compound & symmetry & case & theory & tunneling current density at 0.3 V reverse bias [log₁₀ of A/cm²] & zero-bias specific tunnel resistance [log₁₀ of Ω cm²] & peak tunnelling current density under forward bias [log₁₀ of A/cm²] \\
\hline
CdInPS & R3m & donors: 5, acceptors: 5, bias: 0.3 & Kwant, on bands from HSE06 with spin-orbit coupling & 4.1 & -3.9 & 2.3 \\